First-principles data

Crystal, Space group, Functional, Remark, Result
cubic barium bismuth fluoride BaBiF7, "Pa-3, #205", r²SCAN, -, max. phonon frequency 546 cm^-1; average phonon frequency ⟨ω⟩ 255 cm^-1; ΘD from the first moment of the phonon DOS 489 K; largest frequency gap in the phonon band structure 72 cm^-1; ZPE 47.4 meV/atom; constant-volume specific heat capacity at 298 K 0.402 kJ/(kg K)
Cu2CdSiTe2S2, Fmm2, r²SCAN, -, max. phonon frequency 462 cm^-1; highest Γ-point LO phonon wavenumber 462 cm^-1; average phonon frequency ⟨ω⟩ 174 cm^-1; ΘD from the first moment of the phonon DOS 334 K; largest frequency gap in the phonon band structure 68 cm^-1; ZPE 32.4 meV/atom
phenakite-type Li2O4Se, -, r²SCAN, -, max. phonon frequency 945 cm^-1; highest Γ-point LO phonon wavenumber 945 cm^-1; average phonon frequency ⟨ω⟩ 426 cm^-1; ΘD from the first moment of the phonon DOS 816 K; largest frequency gap in the phonon band structure 283 cm^-1; ZPE 79.1 meV/atom
orthorhombic AgNO5Te, "Pbcn, #60", r²SCAN, -, max. phonon frequency 1413 cm^-1; average phonon frequency ⟨ω⟩ 424 cm^-1; ΘD from the first moment of the phonon DOS 814 K; largest frequency gap in the phonon band structure 259 cm^-1; ZPE 78.9 meV/atom; constant-volume specific heat capacity at 298 K 0.430 kJ/(kg K)
Sn(PO4)F, Pnma, r²SCAN, -, max. phonon frequency 1204 cm^-1; highest Γ-point LO phonon wavenumber 1204 cm^-1; average phonon frequency ⟨ω⟩ 465 cm^-1; ΘD from the first moment of the phonon DOS 893 K; largest frequency gap in the phonon band structure 363 cm^-1; ZPE 86.6 meV/atom
orthorhombic yttrium chromium oxide YCrO3, "Pnma, #62", r2SCAN+U, -, max. phonon frequency 705 cm^-1; average phonon frequency ⟨ω⟩ 370 cm^-1; ΘD from the first moment of the phonon DOS 711 K; largest frequency gap in the phonon band structure 90 cm^-1; ZPE 68.9 meV/atom; constant-volume specific heat capacity at 298 K 0.499 kJ/(kg K)
rhombohedral F4H7N, "R3c, #161", r2SCAN+rVV10, -, max. phonon frequency 3433 cm^-1; highest Γ-point LO phonon wavenumber 3433 cm^-1; average phonon frequency ⟨ω⟩ 1108 cm^-1; ΘD from the first moment of the phonon DOS 2126 K; largest frequency gap in the phonon band structure 1066 cm^-1; ZPE 206.1 meV/atom
Mg14ZnFeO16, Pmmm, r2SCAN+U, -, max. phonon frequency 691 cm^-1; highest Γ-point LO phonon wavenumber 685 cm^-1; average phonon frequency ⟨ω⟩ 383 cm^-1; ΘD from the first moment of the phonon DOS 735 K; largest frequency gap in the phonon band structure 0 cm^-1; ZPE 71.3 meV/atom
double perovskite La2O6TiZn, -, r²SCAN, -, max. phonon frequency 700 cm^-1; average phonon frequency ⟨ω⟩ 304 cm^-1; ΘD from the first moment of the phonon DOS 582 K; largest frequency gap in the phonon band structure 54 cm^-1; ZPE 56.5 meV/atom; constant-volume specific heat capacity at 298 K 0.418 kJ/(kg K)
orthorhombic calcium tin sulfide Ca2SnS4, "Cmmm, #65", r2SCAN+rVV10, -, max. phonon frequency 355 cm^-1; highest Γ-point LO phonon wavenumber 355 cm^-1; average phonon frequency ⟨ω⟩ 204 cm^-1; ΘD from the first moment of the phonon DOS 392 K; largest frequency gap in the phonon band structure 0 cm^-1; ZPE 38.0 meV/atom
monoclinic double perovskite CoO6Sr2W, -, r2SCAN+U, -, max. phonon frequency 837 cm^-1; average phonon frequency ⟨ω⟩ 316 cm^-1; ΘD from the first moment of the phonon DOS 607 K; largest frequency gap in the phonon band structure 88 cm^-1; ZPE 58.8 meV/atom; constant-volume specific heat capacity at 298 K 0.389 kJ/(kg K)
SrZn(SO4)2, R-3, r²SCAN, -, max. phonon frequency 1208 cm^-1; highest Γ-point LO phonon wavenumber 1207 cm^-1; average phonon frequency ⟨ω⟩ 479 cm^-1; ΘD from the first moment of the phonon DOS 920 K; largest frequency gap in the phonon band structure 338 cm^-1; ZPE 89.1 meV/atom
hexagonal barium ruthenium tantalum oxide Ba3Ru2TaO9, "P63/mmc, #194", r²SCAN, "has imaginary modes; may be too low, without LO-TO splitting", max. phonon frequency 799 cm^-1
orthorhombic Cr2MnO8Te, "Cmmm, #65", r2SCAN+U, "may be too low, without LO-TO splitting", max. phonon frequency 802 cm^-1
monoclinic yttrium zinc oxide Y2ZnO4, "C2/m, #12", r²SCAN, -, max. phonon frequency 753 cm^-1; highest Γ-point LO phonon wavenumber 753 cm^-1; average phonon frequency ⟨ω⟩ 314 cm^-1; ΘD from the first moment of the phonon DOS 603 K; largest frequency gap in the phonon band structure 10 cm^-1; ZPE 58.4 meV/atom
monoclinic titanium vanadium oxide TiVO4, "C2/m, #12", r2SCAN+U, -, max. phonon frequency 1032 cm^-1; highest Γ-point LO phonon wavenumber 1032 cm^-1; average phonon frequency ⟨ω⟩ 403 cm^-1; ΘD from the first moment of the phonon DOS 773 K; largest frequency gap in the phonon band structure 52 cm^-1; ZPE 74.9 meV/atom
orthorhombic lanthanum oxide LaO, "Fddd, #70", r2SCAN+rVV10, "may be too low, without LO-TO splitting", max. phonon frequency 498 cm^-1
monoclinic cadmium uranium oxide Cd2UO5, "C2/c, #15", r²SCAN, -, max. phonon frequency 734 cm^-1; highest Γ-point LO phonon wavenumber 734 cm^-1; average phonon frequency ⟨ω⟩ 280 cm^-1; ΘD from the first moment of the phonon DOS 537 K; largest frequency gap in the phonon band structure 20 cm^-1; ZPE 52.1 meV/atom
rhombohedral copper nickel fluoride CuNiF6, "R-3, #148", r2SCAN+U, -, max. phonon frequency 613 cm^-1; highest Γ-point LO phonon wavenumber 612 cm^-1; average phonon frequency ⟨ω⟩ 308 cm^-1; ΘD from the first moment of the phonon DOS 591 K; largest frequency gap in the phonon band structure 0 cm^-1; ZPE 57.3 meV/atom
thiospinel CuS4Zr2, -, r²SCAN, -, max. phonon frequency 382 cm^-1; average phonon frequency ⟨ω⟩ 210 cm^-1; ΘD from the first moment of the phonon DOS 404 K; largest frequency gap in the phonon band structure 47 cm^-1; ZPE 39.1 meV/atom; constant-volume specific heat capacity at 298 K 0.423 kJ/(kg K)
orthorhombic copper vanadium oxide CuVO4, "Imma, #74", r2SCAN+rVV10, -, max. phonon frequency 930 cm^-1; highest Γ-point LO phonon wavenumber 921 cm^-1; average phonon frequency ⟨ω⟩ 409 cm^-1; ΘD from the first moment of the phonon DOS 785 K; largest frequency gap in the phonon band structure 41 cm^-1; ZPE 76.1 meV/atom
hexagonal calcium gallium phosphide CaGa2P2, "P63/mmc, #194", r²SCAN, -, max. phonon frequency 361 cm^-1; highest Γ-point LO phonon wavenumber 361 cm^-1; average phonon frequency ⟨ω⟩ 211 cm^-1; ΘD from the first moment of the phonon DOS 405 K; largest frequency gap in the phonon band structure 0 cm^-1; ZPE 39.2 meV/atom
monoclinic O4ScY, "Cm, #8", r²SCAN, -, max. phonon frequency 923 cm^-1; highest Γ-point LO phonon wavenumber 923 cm^-1; average phonon frequency ⟨ω⟩ 368 cm^-1; ΘD from the first moment of the phonon DOS 707 K; largest frequency gap in the phonon band structure 266 cm^-1; ZPE 68.5 meV/atom
rhombohedral B6CrInO18Sr6, "R-3, #148", r2SCAN+U, -, max. phonon frequency 1360 cm^-1; highest Γ-point LO phonon wavenumber 1344 cm^-1; average phonon frequency ⟨ω⟩ 479 cm^-1; ΘD from the first moment of the phonon DOS 918 K; largest frequency gap in the phonon band structure 253 cm^-1; ZPE 89.0 meV/atom